Simulation summary

At the DFT (PBEsol) level, rhombohedral lutetium bismuth oxide LuBiO2 in R-3m shows a V/N of 17.3 Å^3/atom. At the rev-vdW-DF2 level, the Sr_Ba defect in rhombohedral BaTiO3 (1 in 7) shows a calculated widest DOS gap near the Fermi level EF of 2.348 eV and a calculated E_LUMO − E_HOMO of 2.348 eV. In the lab, undoped BaTiO3 (tetragonal, P4mm) shows a band gap of 3.3 eV.